First-principles data

Within vdW-DF2, WCl5 on the bare aluminum (111) surface (coverage 0.91 per nm², intact) (remark: the slab relaxes otherwise than in r2SCAN+rVV10) is found to have a shortest adsorbate–surface W–Al distance of 2.79 Å.